Calculated properties

tetragonal V2AuAl in I4/mmm, in the Ta2AuAl lattice
functional: PET-MAD-S 1.6 (machine-learned potential)
single-crystal elastic constant C44: 62.89 GPa
Poisson's ratio (Voigt–Reuss–Hill average): 0.268

tetragonal AlTi4Mo5 in P4/mmm
functional: PET-OMAD-S (machine-learned potential)
single-crystal elastic constant C44: 12.95 GPa
Poisson's ratio (Voigt–Reuss–Hill average): 0.423
longitudinal acoustic velocity (polycrystalline average): 5.102 km/s
transverse sound velocity vt of the polycrystalline aggregate: 1.862 km/s
Debye temperature derived from elastic moduli: 253.7 K

tetragonal Gd2NiAl4Si2 in I4/mmm
functional: MACE-MPA-0 (machine-learned potential)
single-crystal elastic constant C44: 52.45 GPa
Poisson's ratio (Voigt–Reuss–Hill average): 0.246
longitudinal acoustic velocity (polycrystalline average): 5.640 km/s
transverse sound velocity vt of the polycrystalline aggregate: 3.272 km/s
Debye temperature derived from elastic moduli: 409.7 K

SrCaPt6In4 in P6/mmm
functional: HSE06 hybrid DFT
single-crystal elastic constant C44: 53.27 GPa
Poisson's ratio (Voigt–Reuss–Hill average): 0.289
longitudinal acoustic velocity (polycrystalline average): 4.099 km/s
transverse sound velocity vt of the polycrystalline aggregate: 2.233 km/s
Debye temperature derived from elastic moduli: 270.1 K

hexagonal TaVIr6 in P-6m2
functional: MACE-MPA-0 (machine-learned potential)
single-crystal elastic constant C44: 136.6 GPa
Poisson's ratio (Voigt–Reuss–Hill average): 0.292
longitudinal acoustic velocity (polycrystalline average): 5.420 km/s
transverse sound velocity vt of the polycrystalline aggregate: 2.937 km/s
Debye temperature derived from elastic moduli: 399.1 K

TaFe4Zn in F-43m
functional: DFT (PBEsol)
single-crystal elastic constant C44: 115.1 GPa
maximum site-projected spin moment: 1.562 μB
Poisson's ratio (Voigt–Reuss–Hill average): 0.294
longitudinal acoustic velocity (polycrystalline average): 5.776 km/s
transverse sound velocity vt of the polycrystalline aggregate: 3.118 km/s
Debye temperature derived from elastic moduli: 451.6 K

trigonal V4Ga2GeC in P-3m1
functional: SevenNet-l3i5 (machine-learned potential)
single-crystal elastic constant C44: 48.70 GPa
Poisson's ratio (Voigt–Reuss–Hill average): 0.378
longitudinal acoustic velocity (polycrystalline average): 5.813 km/s
transverse sound velocity vt of the polycrystalline aggregate: 2.574 km/s
Debye temperature derived from elastic moduli: 364.4 K

tetragonal CoPd2Zn in P4mm
functional: MACE-MPA-0 (machine-learned potential)
single-crystal elastic constant C44: 94.14 GPa
Poisson's ratio (Voigt–Reuss–Hill average): 0.359
longitudinal acoustic velocity (polycrystalline average): 4.583 km/s
transverse sound velocity vt of the polycrystalline aggregate: 2.148 km/s
Debye temperature derived from elastic moduli: 299.3 K

rock-salt indium monophosphide
functional: WC
single-crystal elastic constant C44: 26.88 GPa
Poisson's ratio (Voigt–Reuss–Hill average): 0.301
longitudinal acoustic velocity (polycrystalline average): 4.790 km/s
transverse sound velocity vt of the polycrystalline aggregate: 2.557 km/s
Debye temperature derived from elastic moduli: 310.5 K
measured: InP (F-43m): longitudinal speed of sound = 5.13 km/s, transverse speed of sound = 3.1 km/s; InP (cubic, F-43m): Debye temperature = 420 K (300 K); InP (zincblende, F-43m): Poisson's ratio = 0.369 (300 K, stress and strain within {111} plane; derived from measured elastic constants, ultrasonic wave velocity)

rhombohedral Y6NbO12 in R-3
functional: MACE-MPA-0 (machine-learned potential)
single-crystal elastic constant C44: 61.10 GPa
Poisson's ratio (Voigt–Reuss–Hill average): 0.306
longitudinal acoustic velocity (polycrystalline average): 6.664 km/s
transverse sound velocity vt of the polycrystalline aggregate: 3.523 km/s
Debye temperature derived from elastic moduli: 486.5 K

tetragonal IrCo in I41/amd
functional: PET-OMat-S (machine-learned potential)
single-crystal elastic constant C44: 185.1 GPa
Poisson's ratio (Voigt–Reuss–Hill average): 0.181
longitudinal acoustic velocity (polycrystalline average): 4.779 km/s
transverse sound velocity vt of the polycrystalline aggregate: 2.983 km/s
Debye temperature derived from elastic moduli: 420.9 K

tetragonal Hg2Zn5S7 in I-4m2
functional: Stillinger-Weber (force field)
single-crystal elastic constant C44: 21.97 GPa
Poisson's ratio (Voigt–Reuss–Hill average): 0.369
longitudinal acoustic velocity (polycrystalline average): 4.432 km/s
transverse sound velocity vt of the polycrystalline aggregate: 2.021 km/s
Debye temperature derived from elastic moduli: 244.9 K

trigonal YAlSi2 in P-3m1
functional: PET-OMat-S (machine-learned potential)
single-crystal elastic constant C44: 50.84 GPa
Poisson's ratio (Voigt–Reuss–Hill average): 0.291
longitudinal acoustic velocity (polycrystalline average): 6.013 km/s
transverse sound velocity vt of the polycrystalline aggregate: 3.263 km/s
Debye temperature derived from elastic moduli: 401.3 K

rhombohedral In3Ga4SbAs6 in R3m
functional: PET-OMat-S (machine-learned potential)
single-crystal elastic constant C44: 24.79 GPa
Poisson's ratio (Voigt–Reuss–Hill average): 0.266
theoretical Vickers hardness (Hv, empirical model): 4.250 GPa
longitudinal acoustic velocity (polycrystalline average): 4.116 km/s
transverse sound velocity vt of the polycrystalline aggregate: 2.325 km/s
Debye temperature derived from elastic moduli: 255.9 K

trigonal SrPb2N2 in P-3m1
functional: PET-MAD-S 1.6 (machine-learned potential)
single-crystal elastic constant C44: 6.11 GPa
Poisson's ratio (Voigt–Reuss–Hill average): 0.264
longitudinal acoustic velocity (polycrystalline average): 2.620 km/s
transverse sound velocity vt of the polycrystalline aggregate: 1.483 km/s
Debye temperature derived from elastic moduli: 174.8 K

trigonal InGa3P3Sb in P3m1
functional: r2SCAN meta-GGA
single-crystal elastic constant C44: 33.75 GPa
Poisson's ratio (Voigt–Reuss–Hill average): 0.259
theoretical Vickers hardness (Hv, empirical model): 6.059 GPa
longitudinal acoustic velocity (polycrystalline average): 5.109 km/s
transverse sound velocity vt of the polycrystalline aggregate: 2.914 km/s
Debye temperature derived from elastic moduli: 335.9 K